Simulation summary

Task: estimate the r²SCAN result for BeCN2 (Pbcm).
Answer: mass per unit volume 2.19 g/cm^3, energy above the convex hull of competing phases 5 meV per atom and cohesion energy 5.84 eV atom⁻¹